The (110) surface of WAlO4 (C2/m) (9.7 Å film) was studied in HSE03 (remark: doubtful: it includes the strain energy of another functional's geometry), where its surface formation energy equals 1.50 J/m². Within rVV10, RhPoBr (C2/m) (remark: doubtful: the gap is so narrow that the bands may be inverted) is found to have an electron effective mass of 0.31 m_0.